Calculated properties

| compound | method | energy from the start [eV] |
|---|---|---|
| HfO2: polar orthorhombic HfO2 with 3 Si and 1 H added, and 3 Hf removed, in charge state −1, structure b54c11 | r2SCAN | -2.32 |